First-principles data

clean monoclinic ZrO2(-111), reaction WF5* → WF4* + F* (further dissociation; following WF6 → WF5* + F*; the grafted W is bonded to two O of the surface), 1.33 nm² cell
functional: RPBE//r2SCAN+rVV10
remark: not checked against measurements
reaction barrier: 0.61 eV
reverse activation energy: 0.68 eV

clean Ge(100)-p(2×2) with buckled dimers, band of the C-H stretch of CH3 bonded to C (one mode per cell) at the reacting site after the step Hf(NEtMe)4 → Hf(NEtMe)3* + NEtMe*, 1.3 nm² cell
functional: rev-vdW-DF2
remark: the product may have lower forms
ν̃_harm: 2981 cm-1

bare α-quartz SiO2(0001), closed by siloxane bridges, band of the rock of CH3 bonded to Si (the highest in wavenumber of 3 such; 3 modes per cell) at the reacting site after the step SiMe3(NMe2) → SiMe3* + NMe2*, 1.4 nm² cell
functional: PBEsol
remark: not checked against measurements; the product may have lower forms
out-of-plane IR intensity per cell: 73 km/mol

clean W(110) surface, band of the bend of CH bonded to two C and Ru (the 6th highest in wavenumber of 6 such; 3 modes per cell) at the reacting site after the step RuCp2 → Ru(C5H5)* + C5H5*, 1.1 nm² cell
functional: r2SCAN+rVV10
remark: such values missed their lab check in r2SCAN+rVV10; the product may have lower forms
harmonic frequency ω of the band's lowest-frequency mode: 782 cm-1
maximum harmonic wavenumber among the band's modes: 804 cm-1

α-quartz GeO2, complex of fluorine at the oxygen position and a hydrogen interstitial defect (F(O)–H(i)), charge 0, C1 symmetry
functional: PBEsol at r2SCAN's lattice
hydrogen–germanium bond distance in the defect center: 1.501 Å
fluorine–germanium bond distance in the defect center: 1.744 Å

cubic InP [F-43m, no. 216], complex of carbon at the phosphorus position and a phosphorus vacancy defect (C(P)–Vac(P)), in its lowest form at each charge
functional: HSE06
lowest eigenvalue of the elastic dipole tensor in charge state 0 (positive for lattice expansion): -18.5 eV
P_2 (q = 0), elastic dipole tensor eigenvalue with P_1 ≤ P_2 ≤ P_3 (positive for expansion): -11.9 eV
largest principal value of the elastic dipole tensor in charge state 0 (positive for lattice expansion): -8.7 eV

wurtzite ZnO [P63mc], Ag on Zn's site next to In on Zn's site, charge +1, spin 1/2, about C1 symmetry, nucleus: O with 3 Zn at 1.94 to 1.99 Å and 1 Ag at 2.06 Å, 2.06 Å from the atom with the most spin
functional: r2SCAN on HSE06 geometries
remark: in a test radical the isotropic part was over 25% off the all-electron value
isotropic ¹⁷O HFCC: -25.8 MHz
anisotropic part b of the ¹⁷O hyperfine interaction (A∥ = a_iso + 2b): -24.5 MHz

h-BN [P63/mmc, no. 194], complex of magnesium at the boron position and a hydrogen interstitial defect (Mg(B)–H(i)), at the measured lattice, charge +1, spin 1/2, about C1 symmetry, nucleus: Mg with 4 N at 1.96 to 2.12 Å and 1 H at 2.12 Å, part of the defect, 2.0 Å from the atom with the most spin
functional: r2SCAN on HSE06 geometries
remark: the isotropic part lacks core polarization
²⁵Mg Fermi contact term a_iso: 6.68 MHz
axial component b of the ²⁵Mg hyperfine tensor (A_∥ = A_iso + 2b): -0.52 MHz

Si(100)-(2×1), with one H on each dimer atom, reaction Si-H* + Al(OiPr)3 → Si-Al(OiPr)2* + iPrOH (ligand exchange on a hydrogen-ended surface), 1.18 nm² cell
functional: r2SCAN+rVV10
equilibrium length of the product's newly created Al-Si bond: 2.42 Å

polar orthorhombic (Pca21) ZrO2 with Ca on 6.25% of the cation sites and Mo on 6.25% of the cation sites, stress-free, one quasi-random Zr28Ca2Mo2O64 cell
functional: r2SCAN+rVV10
cell volume divided by the number of cation sites: 34.04 Å3
d_polar, anion average, referenced to fluorite sites: 0.276 Å

Si–O bond scission in Si(OSiH3)(OH)2-OH, a molecular model of SiO2, via acidic hydrolysis with H3O⁺ in water, 3 further explicit waters, etchant at 1 mol/L, associative path
functional: r2SCAN-D4/SMD//B3LYP-D4
remark: this method missed its lab check; probably too high, as the hydronium must stay beside the bond
Gibbs energy of activation at 25 °C taken as the largest increase from the reactants or any preceding minimum: 66.2 kJ mol⁻¹
common logarithm of the transition-state theory (TST) rate per bond per second in 1 molar etchant at 25 °C: 1.2

amorphous Ga2O3, Ga atom (bonded to 5 O; 3.77 Å from the defect) at interstitial H (charge -1; as a hydroxyl; nearest metals Ga at 2.4 Å, Ga at 2.6 Å, Ga at 3.0 Å, Ga at 3.4 Å and Ga at 3.4 Å)
functional: LAK on r2SCAN geometries
remark: such values missed their lab check; a learned potential made the glass; metals trap two of the electrons; includes a lasting rearrangement of the glass
⁷¹Ga quadrupole coupling C_Q (eQV_zz/h): -28.4 MHz

elementary step AlH(CH3)2Cl(ads) + Cu(ads) → AlH(CH3)Cl(ads) + Cu(CH3)(ads) on η2-CuAl(001) (Al/Cu termination, axes b < c < a)
functional: harmonic transition-state theory on rev-vdW-DF2
remark: this method missed its lab check on barriers; the saddle is only one stage's, and another may be higher; DFT didn't follow the whole path
lg(k_f/s⁻¹) at 200 °C, site-normalised, unit coverages: 4.3
lg(k_f/s⁻¹) at 300 °C, site-normalised, unit coverages: 5.7
lg(k_f/s⁻¹) at 400 °C, site-normalised, unit coverages: 6.7
log10 of the site-normalized backward rate constant in s⁻¹ at unit coverages, 300 °C: 2.3

the reaction SiBrI3* → SiI3* + Br* on Si-terminated HfSi(210) (axes b < c < a)
functional: r2SCAN+rVV10//rev-vdW-DF2
remark: the same calculation in rev-vdW-DF2 missed its lab check; it probably has a faster way to split; a reactant or product has no intact minimum
energy of the activated complex relative to the reactant in the gas phase: -3.08 eV

reaction Cu(P(CH3)3)(acac)* + H* → Cu(P(CH3)3)* + Hacac* on Al-terminated θ-CuAl2(001) precovered with 16.4 H per nm², 1.83 nm² cell, Hacac: acetylacetone (enol), acac: acetylacetonate
functional: RPBE//rev-vdW-DF2
remark: the surface itself rearranges; a bond is so stretched that an adsorbate may be little more than its pieces; the layer rearranges into a higher form than its reference, and a lower one may exist; an adsorbed state may be short-lived; it may split as it lands; the barrier may be far too high, as the path may not begin at the reactant's lowest pose; may include a further rebuilding of the surface; only an estimate, as no saddle converged
activation energy relative to the separately adsorbed reactants: 1.83 eV

conversion of *cyclo[C(CH2CH3)(O)CHCHCHCH] to *EtCp and *O on the (100) facet of Ir
functional: optB88-vdW//rev-vdW-DF2
remark: not checked against measurements
reaction energy for separately adsorbed reactants and products: -0.69 eV

substitutional C on the Si site with added H near the SiO2/4H-SiC{0001} interface, 6.4 Å into the 4H-SiC from interface 2, the C face, (000-1), of 4H-SiC against SiO2
functional: HSE06
remark: one site in one model; the passivant doesn't stay bonded at the defect; this method missed its lab check
A_iso(C-13) at the site of maximum spin density, q = 0: 103.9 MHz

perovskite BaTiO3 with 6 Ba replaced by La and 6 Ti by Al in a supercell of 8 formula units, one quasi-random cell, stress-free, space group Ama2, pseudocubic axes a ≤ b ≤ c
functional: LDA
remark: not checked against measurements; includes local shifts around the defects
mean Ti polar displacement along the a axis: 0.000 Å
mean polar displacement Δ_Ti along b: 0.005 Å
mean polar off-centring of titanium along the c axis: 0.005 Å
ionic contribution to the polarization based on formal charges: 0.5 μC cm⁻²

hydroxylated monoclinic HfO2(-111) surface (2.3 terminal OH/nm², 2.3 bridging OH/nm²), surface O atom (bonded to 3 Hf, and to Si of the adsorbate; 1.4 Å below the adsorbate-free surface's top heavy atom) beside the adsorbed product of the step O-H* + SiH3(NSi2H6) → O-SiH3* + disilazane, coverage 0.76 per nm²
functional: r2SCAN ΔSCF on r2SCAN+rVV10 geometries
remark: its lab check passed, but had no case like this; the product may have lower forms
O 1s binding energy (referenced to the vacuum level of the adsorbate-free surface, calibrated to one measured line): 535.80 eV
ΔE_B(O 1s) relative to the substrate line: 0.60 eV
O 1s initial-state shift vs. the substrate line: 0.15 eV
O 1s final-state shift vs. the substrate line: 0.45 eV

zinc-blende GaAs [F-43m, no. 216], complex of an arsenic vacancy defect and a hydrogen interstitial defect (Vac(As)–H(i)), charge +2, C3v symmetry
functional: RPBE at r2SCAN's lattice
bond length r(H–Ga) at the defect centre (64-site cell, one-point Brillouin-zone sampling): 1.631 Å

NbSi2 [P6222, no. 180], vacancy-mediated migration of magnesium, on Si's site, paired with a vacancy of Si
functional: r2SCAN
Q_Bader(Mg), lowest-energy state: 1.56 e
local magnetic moment on Mg in the most stable configuration: 0 μ_B
defect-induced volume change upon relaxation, lowest-energy state: 5.0 Å3
shortest Mg–Si interatomic distance in the most stable configuration: 2.56 Å
shortest Mg–Nb interatomic distance in the most stable configuration: 2.77 Å

Al3Ni2 [P-3m1, no. 164], unsupported 1.8-nm-thick nanosheet with (10-10) faces, made, 16 atomic layers, both faces Al-terminated, 300 K, current along [1-210]
functional: PBEsol on rescaled r2SCAN geometries
remark: not checked against measurements
ballistic conductance per unit width: 11.9 G₀/nm
ballistic Landauer conductance per cross-sectional area G/A: 0.513 ×10¹⁵ S/m²
ballistic conductance per area normalized to the bulk value: 0.861
conductivity normalised by its bulk value at the same constant τ: 0.730

bare Al(111), Cl atom (bonded to Mo, and to Al of the surface; one of 4 alike) of intact adsorbed MoCl5, coverage 0.91 per nm²
functional: r2SCAN on r2SCAN+rVV10 geometries
remark: may be in another magnetic state
Bader charge on Cl in the ground state: -0.75 e
Bader charge on Cl in the core-hole state, including the charge of the hole: -0.10 e
adsorbate's uptake of Bader electrons in response to core ionisation (overstates the charge transfer): 0.48

bare Rh(111), ordered monolayer of the phosphonic acid C11H25O3P (R-PO(OH)2 → RPO3H* + ½ H2, R = undecyl), 4.6 molecules per nm², 2 per cell
functional: BEEF-vdW on rev-vdW-DF2 geometries
remark: not checked against measurements
grafting energy per molecule from the vapour onto the ungrafted surface (favourable when negative): -1.68 eV
work function of the surface without the monolayer: 5.36 eV

Ta5N6 [P63/mcm, no. 193], interstitial gold diffusion
functional: r2SCAN
QTAIM (Bader) net atomic charge of Au at the saddle point: 0.19 e
local magnetic moment on Au in the transition state: 0 μ_B
saddle-point relaxation volume: 25.0 Å3
d_min(Au-N) at the TS: 1.91 Å

the reaction CH3CH2CH2C* → CH3CH2CHC* + H* on Si/Ti-terminated C54-TiSi2(131) (axes a < b < c)
functional: harmonic transition-state theory on RPBE//rev-vdW-DF2
log10 k_fwd (s⁻¹) at 200 °C: 9.2
log10 k_fwd (s⁻¹) at 300 °C: 10.0
log10 k_fwd (s⁻¹) at 400 °C: 10.6
log10 of the site-normalized backward rate constant in s⁻¹ at unit coverages, 300 °C: 10.6

reconstructed β-Si3N4(0001) without any termination, one impact of a neutral 15 eV Ar atom, incident along the normal, aimed at a point 0.1 Å from the highest atom, which is N, on a line that passes 0.10 Å from N at the top and 1.47 Å from Si 0.6 Å below the top, slab at 0 K
functional: r2SCAN molecular dynamics
remark: one trajectory, not a mean
Ar projectile depth at deepest penetration (from the topmost host atom, positive downward): -0.79 Å
smallest projectile–N internuclear distance during the collision: 1.82 Å
smallest projectile–Si internuclear distance during the collision: 2.34 Å
energy of the most energetic Si recoil in the target: 0.71 eV
energy of the most energetic N recoil in the target: 6.52 eV

reaction Al(N(CH3)2)3Br* → Al(N(CH3)2)2Br* + N(CH3)2* on Al-terminated D023-ZrAl3(110)
functional: r2SCAN+rVV10//rev-vdW-DF2
remark: the same calculation in rev-vdW-DF2 missed its lab check
activation energy (E_a) relative to the adsorbed reactant state: 0.39 eV

gaseous Co(EtCp)F, name: (ethylcyclopentadienyl)fluorocobalt
functional: binary-encounter-Bethe (BEB) theory on Hartree-Fock orbitals with an ωB97M-V threshold
remark: not checked against measurements; its ionization threshold is unsure
total cross section for ionization by electron impact at 10 eV: 0.310 Å²
total cross section for ionization by electron impact at 12 eV: 0.955 Å²
total cross section for ionization by electron impact at 15 eV: 2.12 Å²
total cross section for ionization by electron impact at 20 eV: 5.60 Å²
total cross section for ionization by electron impact at 30 eV: 11.3 Å²
total cross section for ionization by electron impact at 50 eV: 16.6 Å²

the reaction Si2H6* → 2 SiH3* on Mo(110) precovered with 1.7 (CH3)3CN per nm², 1.75 nm² cell
functional: r2SCAN+rVV10//rev-vdW-DF2
remark: the same calculation in rev-vdW-DF2 missed its lab check on clean surfaces' barriers; an adsorbed state may be short-lived; only a state on top of the layer, and a chemisorbed one may have been missed; it may split as it lands; the path may rise further; only an estimate, as no saddle converged; further bonds break past the saddle
activation energy (E_a) relative to the adsorbed reactant state: 0.35 eV

the aqueous cleavage of the Si-O bond of Si(CH3)(OH)2-OSiH3 (a cluster model of a low-k organosilicate) by OH⁻, 1 further explicit water, etchant at 1 mol/L, associative path
functional: ωB97M-V/SMD//B3LYP-D4
remark: this method missed its lab check; with so few waters the barrier may be far off
gas-phase electronic contribution to ΔG‡ at 25 °C: 22.0 kJ mol⁻¹
implicit solvation contribution to the free energy barrier at 25 °C: 27.9 kJ mol⁻¹
zero-point component ΔE_ZPE of the Gibbs activation energy at 25 °C: -1.8 kJ mol⁻¹
finite-temperature enthalpy correction to the Gibbs free energy barrier (without ZPVE) at 25 °C: -2.9 kJ mol⁻¹
entropic component of the activation free energy (−TΔS, 25 °C): 7.7 kJ mol⁻¹

excess nitrogen atom in a-Ta50C25N25, in one cell, at the highest saddle of the easiest endless path, with nearby atoms Ta 2.01, C 2.06, Ta 2.09, Ta 2.13 Å away, without zero-point energy
functional: r2SCAN
remark: not checked against measurements; exchange with the host's own atoms wasn't searched, and may be easier; for H in metallic glasses such barriers are mostly above the measured ones; a learned potential made the glass
activation energy for permeation per atom relative to N2 gas: 1.47 eV